IrPt5Ni3 in P31m, No. 157 was studied in r2SCAN+rVV10, where its net moment equals 0.61 μB/atom.

Within DFT-PBEsol, Sc4AuZn3 in P4/mmm is found to have an energy of formation of -0.51 eV/atom.

Zr2TiRh in P4/mmm, No. 123 was studied in r2SCAN+rVV10, where its density of states within about 0.2 eV of the Fermi level equals 1.227 states/eV per atom and its mean Fermi velocity equals 2.652 10⁵ m/s.

HfNbCu2Si4 in P4mm, No. 99 (in the TiNbCu2Si4 lattice) was studied in DFT-HSE06, where its computed band gap equals 0.00 eV.